First-principles data

At the DFT-r2SCAN level, tetragonal La14AlBi [P4/mmm] shows a computed energy gap of 0.00 eV.
At the DFT-r2SCAN level, Ba3Ga4Al4 [Immm] shows an atomic volume of 26.3 A^3/atom.
According to r2SCAN+U, monoclinic Rb2BiCu3F12 [C2/m] has an energy above the convex hull of 30 meV per atom, a ρ of 4.90 g/cc and a heat of formation with spin-orbit effects included of -2.237 eV/atom.
According to DFT-r2SCAN, monoclinic Sr4GdBiO8 [P2/m] has a Néel temperature of 3.4 K, a mean-field transition temperature TMF of 8.4 K, a Weiss temperature of -8.4 K, a magnon bandwidth of 0.62 meV, a maximum magnon propagation speed of 0.31 km s⁻¹ and a magnon velocity (minimum) of 0.14 km s⁻¹.